Computed values

| Formula | Space group | System | Method | Remark | TDE for any surviving defect [eV] | Displacement threshold Td for generating any Frenkel pair [eV] |
|---|---|---|---|---|---|---|
| boron nitride | F-43m | N recoil, 184-atom simulation box at 0 K, 4 bonded B neighbours, impulse along [0.17 -1 0.01] at 48° to the direction towards one of them, N atom 3.6 Å forward along the recoil axis and 0.6 Å off it | r²SCAN molecular dynamics | not checked against measurements | 28.4 | 28.4 |